DFT results

We ran r²SCAN on the (001) facet of TiLaKO4 in P4/nmm and found that its surface energy γ is 0.21 J/m^2.

We ran r²SCAN on the (101) facet of iron monoaluminide in P4/mmm and found that its surface energy γ is 1.80 J/m^2.